Crystal; Symmetry; System; Theory; E_ads(O) from HSE06+D4 [eV]
RhAsSe; Pbca; (001) surface plane; the study of adsorption in HSE06+D4 (starting from r2SCAN+rVV10's structures); 1.95